Simulation summary

| formula | symmetry | measured | functional | lattice parameter a [Å] |
|---|---|---|---|---|
| GdAs | Fm-3m | a = 5.862 Å (298 K) | DFT (PBE) | 5.899 |